DFT-HSE06 gives the Sc_Hf-Mg_Hf complex in baddeleyite-type hafnium(IV) oxide a binding energy (positive if they attract) (Mg_Hf(0) + Sc_Hf(-1) → Mg_Hf–Sc_Hf(-1)) of 0.30 eV and a binding energy (positive if they attract) (Mg_Hf(-2) + Sc_Hf(-1) → Mg_Hf–Sc_Hf(-3)) of -0.35 eV.
DFT-HSE06 predicts that the H_i-O_C complex in 4H-carborundum has a binding energy (positive if they attract) (Fermi level at the valence band's top) of -0.83 eV, a binding energy (positive if they attract) (Fermi level at mid-gap) of 1.55 eV, a binding energy (positive if they attract) (Fermi level at the conduction band's bottom) of 0.55 eV and a binding energy (positive if they attract) (between neutral defects) of 2.28 eV.
DFT-HSE06 predicts that Ga on Hf's site next to Sc on Hf's site in HfZrO4 (Pc) (an ordered alloy) (remark: Ga_Hf–Sc_Hf(-4) can rearrange into a lower defect; some electrons of Ga_Hf–Sc_Hf(-4) may be the host's own; the host may rearrange around Ga_Hf–Sc_Hf(-4); some electrons of Ga_Hf(-3) may be the host's own; the host may rearrange around Ga_Hf(-3)) has a binding energy (positive if they attract) (Ga_Hf(-3) + Sc_Hf(-1) → Ga_Hf–Sc_Hf(-4)) of -0.32 eV.
DFT-HSE06 gives the La_Al-Ge_Al complex in alpha-aluminum(III) oxide (R-3c, #167) a binding energy (positive if they attract) (Fermi level at the valence band's top) of -0.30 eV, a binding energy (positive if they attract) (Fermi level at mid-gap) of 0.32 eV and a binding energy (positive if they attract) (between neutral defects) of 0.13 eV.
DFT-r2SCAN predicts that the Zn_Ga-Be_Ga complex in β-gallium sesquioxide (C2/m, #12) (remark: the host may rearrange around Be_Ga–Zn_Ga(+2)) has a binding energy (positive if they attract) (Be_Ga(+1) + Zn_Ga(+1) → Be_Ga–Zn_Ga(+2)) of -0.01 eV.
DFT-HSE06 gives the H_i-C_Si complex in α-quartz silicon(IV) oxide (P3221, #154) a binding energy (positive if they attract) (C_Si(0) + H_i(+1) → C_Si–H_i(+1)) of 1.18 eV and a binding energy (positive if they attract) (C_Si(0) + H_i(-1) → C_Si–H_i(-1)) of 1.52 eV.
DFT-HSE06 predicts that the Y_Zr-Si_Zr complex in monoclinic zirconium(IV) oxide (remark: the host may rearrange around Si_Zr–Y_Zr(+1)) has a binding energy (positive if they attract) (Si_Zr(+1) + Y_Zr(0) → Si_Zr–Y_Zr(+1)) of 0.59 eV.